Calculated properties

crystal  symmetry  system  functional  result
rhombohedral Na$_4$Tl$_4$Al$_6$Si$_6$O$_{24}$BrF  R3, No. 146  -  HSE06  κ$_{ph}$ at 300 K along the most thermally conductive direction, from the BTE at the HSE06 level 1.29 W/mK
orthorhombic LaWB$_4$  Pbam, No. 55  -  PBEsol  D$_{calc}$ 8.95 g/cm^3; energy relative to competing phases 14 meV/atom
cubic Ag$_6$PbBr$_8$  Fm-3m, No. 225  -  r²SCAN+rVV10  elastic shear modulus 10 GPa; Young modulus 28 GPa
tetragonal Sn$_5$Te$_4$I  I4/m, No. 87  -  r²SCAN+rVV10  D$_{calc}$ 6.24 g/cm^3; energy relative to competing phases 104 meV/atom; cohesion energy 3.08 eV/atom; N(E$_F$) 0.61 per eV per atom
tetragonal Hf$_2$GeO$_6$  P4$_2$/mnm, No. 136  -  HSE06  high-frequency relative permittivity 4.07; frequency of the lowest Γ-point optical mode 67 cm^-1; maximum phonon frequency ω$_{max}$ at Γ (with NAC) 814 cm^-1
triclinic (NH$_4$)$_3$RbGe$_4$Br$_{12}$  P1, No. 1  -  HSE06  calculated smallest valence-to-conduction band separation at the same k-point 2.21 eV; bandgap calculated with spin–orbit coupling (SOC) 2.17 eV
orthorhombic (OF$_2$)(PF$_5$)  Pmn2$_1$, No. 31  -  r²SCAN+rVV10  volume per atom 13.2 Å^3/atom
tetragonal KHfSb  P4/nmm, No. 129  -  r2SCAN  calculated bandgap 0.00 eV
orthorhombic Ni$_2$P$_2$O$_7$  Fdd2, No. 43  -  r²SCAN+U  maximum magnetic moment on an individual atom 1.72 μ_B; J$_s$ 0.00 T; magnetic energy difference ΔE = E$_{other}$ − E$_{FM}$ (lowest-energy other order) -1 meV per magnetic atom
monoclinic SmAcBe$_2$O$_5$  C2, No. 5  (10-1) surface plane  r2SCAN  surface energy per unit area 1.21 J m-2
orthorhombic NaInSb$_3$As  Pnma, No. 62  temperature: 600, bands: hse06, carriers: electrons, doping: 19  strained cells' stresses (r²SCAN)  AMSET input longitudinal modulus 44 GPa
V2P2O7  P21/c  -  r²SCAN+U  D$_{calc}$ 3.62 g/cm^3; energy relative to competing phases 32 meV/atom
CaTiTeO6  P312  temperature: 300  r2SCAN  largest eigenvalue of κ$_{lat}$ (r2SCAN, phonon BTE, T = 300 K) 8.41 W/mK; directionally averaged lattice thermal conductivity κ$_l$ at 300 K for a monoisotopic composition (Peierls–Boltzmann equation, r2SCAN) 7.16 W/mK; 4-phonon to total scattering rate ratio for heat-carrying modes (phonon BTE, r2SCAN, 300 K) 4.2 %; Λ at κ$_{cum}$/κ$_L$ = 0.5 (r2SCAN phonon BTE, 300 K) 29.6 nm; lattice thermal conductivity κ$_a$ at 300 K from r2SCAN BTE calculations 8.41 W/mK; κ$_{ph}$(300 K) parallel to b from the Peierls–Boltzmann equation at the r²SCAN level 8.41 W/mK
TiPt5Hg2  P4/mmm  -  r2SCAN  D$_{calc}$ 18.08 g/cm^3; energy relative to competing phases 62 meV/atom; cohesion energy 4.71 eV/atom; N(E$_F$) 0.19 per eV per atom
tetragonal Mg$_4$Ag$_3$AuSb$_4$  I-4c2, No. 120  -  r2SCAN  volume per atom 22.4 Å^3/atom
MnVO$_3$-II  -  -  r²SCAN+U  D$_{calc}$ 5.11 g/cm^3; energy relative to competing phases 57 meV/atom